* In2B3N2Sb3 (space group #44): r²SCAN+SOC (remark: doubtful: it includes the strain energy of another functional's geometry) E_form 0.47 eV per atom